DFT results

C2 N2 Nb1 Ti3 (R3m, #160) was studied in vdW-DF-cx, where its DOS within ~0.2 eV of EF equals 0.369 states/eV per atom. Within r²SCAN, RuPd4CoSi3 (Amm2) is found to have a DOS within ~0.2 eV of EF of 0.677 states/eV per atom. Within WC, NbRuCoAl (F-43m) is found to have a net spin moment of 0.24 μB/atom. A 2D sheet of B2 N1 P1 was studied in r²SCAN, where its computed bandgap energy equals 2.14 eV. Within PBEsol, ordered Mg0.75Cd0.25O (Pmmm, #47) is found to have a hole conductivity effective mass (directional harmonic mean) of 1.212 m_e. Within PBEsol, Er1 K1 S2 (P6_3/mmc, #194) is found to have a net spin moment of 0.75 μB/atom. Within rMS-RPBEl, Ca2HfMoO6 (Fm-3m) is found to have a computed bandgap energy of 0.00 eV. Cd1 Fe3 (Pm-3n, #223) was studied in PBEsol, where its DOS within ~0.2 eV of EF equals 0.942 states/eV per atom, its spin polarisation near the Fermi level equals -60.62 % and its maximum atom-resolved spin moment equals 2.426 μ_B. Within r²SCAN, β-BaHfP2O8 (remark: doubtful: two programs disagree under PBEsol) is found to have a c-axis length of 7.490 angstrom. Ba2 Bi1 N4 V1 (P4mm, #99) was studied in SevenNet-l3i5 (machine-learned potential), where its heat of formation equals -0.47 eV/atom. Within r²SCAN, Mo2 O8 V1 (C2/m, #12) (cell parameters taken from TaMo2O8) is found to have a DOS within ~0.4 eV of EF of 0.186 states/eV per atom, a spin polarisation near the Fermi level of 97.63 % and a maximum atom-resolved spin moment of 0.911 μ_B. Within r2SCAN+rVV10, Pt1 S10 Ti4 (C2/m, #12) ((001) in-plane biaxial strain of +2%) is found to have a computed Eg^dir of 0.528 eV. Within BLYP, Ge4 Ir1 Rh1 (P4/mmm, #123) (cell parameters taken from IrRhSn4) is found to have a DOS within ~0.2 eV of EF of 0.639 states/eV per atom. K2NaLaF6 (I4/m) was studied in HSE06, where its computed bandgap energy equals 8.19 eV. FeNi5Al (P4/mmm) was studied in TM (remark: not the ground state), where its DOS within ~0.4 eV of EF equals 1.101 states/eV per atom and its maximum atom-resolved spin moment equals 2.854 μ_B. Al3 Ta4 Ti1 (Fmmm, #69) (cell parameters taken from Zr4TiAl3) was studied in r²SCAN, where its DOS within ~0.2 eV of EF equals 1.026 states/eV per atom. C9H6FNO3Se (P-1, #2) was studied in r2SCAN+D3(BJ) (remark: doubtful), where its me* equals 3.02 m_e. Ge1 O1 Sr3 (Pnma, #62) (P = 2 GPa) was studied in r²SCAN, where its n(193 nm) equals 1.203 and its k (193 nm) equals 1.268. Within r²SCAN, Co4 Pb1 U1 (F-43m, #216) is found to have a heat of formation of 0.23 eV/atom. Within r²SCAN, C1 In2 La6 (Fm-3m, #225) (P = 1.5 GPa) is found to have a lattice parameter a of 10.22 angstrom, a mass density of 6.692 g/cm^3, a mean nearest-neighbour distance of 2.762 angstrom, a minimum first-shell distance around C of 2.518 angstrom, a maximum distance from C to its first-shell neighbors of 2.518 angstrom and a relative volume change of -3.629 %. Within HSEsol, a 2D sheet of B3 Ga1 N2 P2 (-1% in-plane uniaxial strain perpendicular to the shortest lattice vector) is found to have a computed Eg^dir of 3.109 eV. Within r²SCAN, Cu5 Pd2 Pt7 W2 (I-42m, #121) is found to have a heat of formation of -0.11 eV/atom. Within HSE06, Ba3 Ir1 O6 (C2/m, #12) ((010) in-plane biaxial strain of -1.2%) is found to have a lattice parameter a of 10.34 angstrom, a b lattice parameter of 6.154 angstrom, a c-axis length of 6.222 angstrom, a mass density of 7.024 g/cm^3, a mean nearest-neighbour distance of 2.145 angstrom and a minimum first-shell distance around Ir of 1.923 angstrom. Ag1 F6 Ru1 (R-3, #148) (uniaxial [0001] strain of -1.2%) was studied in HSE06 (remark: doubtful), where its hole conductivity effective mass (directional harmonic mean) equals 2.057 m_e.